Calculated properties

We ran r²SCAN on In substituting for Zn in Cd2Zn2S3Se (Amm2) (1 in 8) and found that its substitution energy is 1.42 eV.
We ran HSE on an α-rubidium telluride(0 0 1) slab (10.9 Å thick film) and found that its theoretical band gap is 2.30 eV. When bulk Rb2Te (phase not stated) is measured, the band gap is 3.3 eV.
We ran PET-OMAD-S (machine-learned potential) on wurtzite-derived zinc antimony nitride (Cmc2_1, No. 36) and found that its average volume per atom is 12.9 A^3/atom.
When Ti6Ge2Si (P31m, No. 157) is calculated with DFT-LDA, the near-Fermi-level density of states (DOS, window half-width ≈ 0.4 eV) is 0.746 states/eV per atom.
We ran r2SCAN+rVV10 on CrAu6In (P4/mmm, No. 123) (remark: not the ground state) and found that its near-Fermi-level density of states (DOS, window half-width ≈ 0.4 eV) is 0.364 states/eV per atom, its DOS spin polarization near EF is 6.21 % and its maximum local spin moment is 3.975 μB.
We ran r2SCAN+rVV10 on a tellurium substitutional on arsenic (site 4 of 4) in In6GaP3As4 (R3m, No. 160) (1 in every 16 substituted) (remark: doubtful: it includes the strain energy of another functional's geometry) and found that its substitution energy is 0.64 eV.
We ran DFT-LDA on the neutral bismuth vacancy (site 1 of 2) in LiRuBi2O6 (R3, No. 146) (30-atom supercell) (remark: not the ground state) and found that its total magnetic moment per cell is 0.002 μB and its maximum local spin moment is 0.001 μB.
We ran r²SCAN on Mg3S2Se (Cc, No. 9) and found that its average volume per atom is 23.8 A^3/atom.
We ran BLYP on the (110) surface of MgAg2TeSe4 (Imma) (5.6 Å film) and found that its E_vac − E_VBM is 4.64 eV.
We ran GGA-PBEsol on an atomically thin sheet of C3NH5Br and found that its E_vac − E_VBM is 6.79 eV.
When Cd2MgZnSTe3 (Cm, No. 8) is calculated with GGA-PBEsol, the heat of formation is -0.53 eV atom⁻¹.
We ran HSE on an iridium substitutional on ruthenium in RuNiCu (P3m1, No. 156) (1 in every 9 substituted) and found that its substitution energy is -0.52 eV.
When Zr4ZnC2Bi (P-6m2) is calculated with r2SCAN+D3(BJ)-ATM, the near-Fermi-level density of states (DOS, window half-width ≈ 0.4 eV) is 0.532 states/eV per atom.
When a germanium substitutional on arsenic in AsOF (P2_1/c, No. 14) (1 in every 8 substituted) is calculated with rVV10, the theoretical widest DOS gap near the Fermi level EF is 2.585 eV and the theoretical ε(lowest unoccupied) − ε(highest occupied) is 0.595 eV.
We ran DFT-LDA on a silicon substitutional on mercury in β-mercury sulfide (1 in every 27 substituted) (remark: doubtful: it includes the strain energy of another functional's geometry) and found that its substitution energy is 0.03 eV.
When the neutral nitrogen vacancy (site 2 of 8) in InGa4Al3N8 (Cm, No. 8) (32-atom supercell) is calculated with GGA-PBEsol (remark: doubtful: the moment doesn't fit the electron count, so bands are partly filled on this k-mesh), the total magnetic moment per cell is 0.752 μB and the maximum local spin moment is 0.033 μB.
We ran r²SCAN on an Ag9Cu(1 1 0) slab (C2/m, No. 12) (11.2 Å thick film) and found that its work function Φ is 4.13 eV.
When α-Ga2O3 (R-3c) is calculated with LDA+SOC, the theoretical band gap is 2.73 eV. As measured, Ga2O3 (R-3c) has a band gap of 5.1 eV (α, corundum).
When a La2PdO2(1 0 0) slab (I4/mmm, No. 139) (3.9 Å thick film) is calculated with HSE, the electron affinity (EA) is 2.05 eV.
We ran LAK on Mg2Cd3SSe4 (R3m) and found that its electron effective mass m* is 0.18 m_e.
When a chlorine substitutional on fluorine in Li4HF3 (Pm-3m, No. 221) (1 in every 12 substituted) is calculated with SevenNet-0+D3(BJ) (machine-learned potential), the substitution energy is 2.67 eV.
We ran GGA-PBEsol on the (100) surface of TiCuGeSi (P4/nmm) (7.2 Å film) (remark: doubtful) and found that its near-Fermi-level density of states (DOS, window half-width ≈ 0.2 eV) is 0.641 states/eV per atom.
We ran HSE on BaCaTe2 (P4/mmm, No. 123) and found that its unit-cell parameter a is 4.781 Å, its c is 6.756 Å, its crystal density is 4.652 g/cm^3, its average nearest-neighbor distance is 3.378 Å and its average bond length from Ba to its 6 closest atoms is 3.380 Å.
We ran SOGGA on a TiFeCoSn(1 1 0) slab (F-43m, No. 216) (8.5 Å thick film) (remark: doubtful) and found that its work function Φ is 4.54 eV.
We ran HSEsol on N substituting for O (site 3 of 4) in CaZrTi2O7 (C2) (1 in 21) and found that its theoretical ε(lowest unoccupied) − ε(highest occupied) is 2.309 eV, its total magnetic moment per cell is 1 μB and its maximum local spin moment is 0.662 μB.
We ran r²SCAN on Bi substituting for Zr (8-fold site) in Mn5Si3-type Zr5Si3 (P63/mcm) (10% Bi) and found that its near-Fermi-level density of states (DOS, window half-width ≈ 0.4 eV) is 0.616 states/eV per atom.
We ran DFT-LDA on a (010) film of Ca2AlSi (about 11 Å thick (on the ordered crystal's own axes), with Zr for the outermost Ca) and found that its near-Fermi-level density of states (DOS, window half-width ≈ 0.2 eV) is 1.074 states/eV per atom.
When Ta6Mo5Co (Immm, No. 71) is calculated with HSE, the heat of formation is -0.17 eV atom⁻¹.
We ran optB86b-vdW on Ru4Si3Ge (R3, No. 146) (remark: doubtful: it includes the strain energy of another functional's geometry) and found that its excess enthalpy over a mechanical mixture of P213 RuSi and P213 RuGe is 11.86 meV/atom.
We ran r²SCAN on a ZrPtPd2(0 0 1) slab (Cmcm, No. 63) (9.2 Å thick film) and found that its average nearest-neighbor distance is 2.730 Å, its distance between the top and bottom atomic planes of the slab is 6.981 Å and its separation of the closest pair of atoms is 2.695 Å.
When the (110) surface of Sc2InAlN4 (P4mm) (11.1 Å film) is calculated with GGA-PBEsol, the E_vac − E_VBM is 4.01 eV.
We ran GGA-PBEsol on a Zn2Ge3O8(1 0 0) slab (C2/m, No. 12) (4.8 Å thick film) and found that its electron affinity (EA) is 3.61 eV.